First-principles data

Si/Ti-terminated Ti5Si3(0001) with adsorbed CH2CHCC | rev-vdW-DF2 (remark: this method missed its lab check; the program warned about an electronic state) | formation energy (against CH4(g) and H2(g)): 3.13 eV
single O2 molecule in an interstitial position in amorphous 1:1 Ga-Zn oxide, site-averaged next to voids, Fermi level at Ec, reference state: gaseous O2 | DD-PBE0 (remark: a learned potential made the glass; not checked against measurements, and a related check on crystals missed; without dispersion) | formation energy (charge 0): 0.95 eV | formation energy (charge -1): -0.56 eV | formation energy (charge -2): -2.00 eV